rhombohedral GaAlSe2 (No. 160), gap: HSE06, wavelength: 589, thickness: 500 by r2SCAN with independent particles and HSE06's gap, at 589 nm => index of refraction at λ = 589 nm (if hν is below the direct bandgap) 2.83, birefringence at 589 nm (if below the direct band gap) 0.007
Cs2SCl5 (P4/mmm), gap: G0W0, wavelength: 589, thickness: 500 by r2SCAN+rVV10 with independent particles and G0W0's gap, at 589 nm => index of refraction at λ = 589 nm (if hν is below the direct bandgap) 2.28, birefringence at 589 nm (if below the direct band gap) 0.729